## rhombohedral BTO in No. 160, La_Ba
r2SCAN meta-GGA results
remark: this charge state isn't settled
nearest-neighbour distance dNN of La (neighbour: O), charge 0: 2.57 Å
displacement of La from the lattice site in charge state 0: 0.15 Å